| compound | space group | case | functional | result |
|---|---|---|---|---|
| CdAlNO | Pmc21, no. 26 | on the lattice of ZnAlNO | HSE06 | mean distance to the closest neighbouring atom 1.840 Å; ⟨d⟩ from the Cd site to its 4 NNs 2.138 Å |
| TiRhPtCu | Pmmm | - | HISS | Debye temperature from elastic constants 410.2 K |
| Ba2IrPtIn4 | Amm2, no. 38 | +2% uniaxial strain along [010], other dimensions held | optPBE-vdW | calculated E_g 0.00 eV |
| Ni2Pd2In5Bi | P3m1, no. 156 | - | HSE06 | calculated E_g 0.00 eV |